First-principles data

crystal; method; remark; separated-electrode WF [eV]; unrelaxed W_sep [J m-2]
Cu/a-HfO2 stack; r²SCAN; a learned potential made the glass; 4.28; 1.30